the Hf/GaSb(110) metal-semiconductor junction was studied in r2SCAN, where its interfacial energy equals 0.13 J/m². the ErSi/GaN(10$\bar{1}$0) metal-semiconductor junction was studied in r2SCAN with HSE06 band edges (remark: this method failed its lab check; 4f levels left out), where its Schottky barrier to the conduction band equals 0.88 eV and its Schottky barrier to the valence band equals 2.28 eV. Within r2SCAN+rVV10, SrHg(111)/AlInN$_{2}$(010) [wurtzite (10-10)] (remark: this method failed a lab check: work of separation) is found to have an ideal work of separation of 1.89 J/m². Within r2SCAN+rVV10 with HSE06 band edges, Pm-3m SrMg(110) on F-43m InAs(110) (remark: this method failed a lab check: a barrier's change between two metals on one substrate) is found to have a Schottky barrier to the conduction band of -0.46 eV and a Schottky barrier to the valence band of 0.75 eV.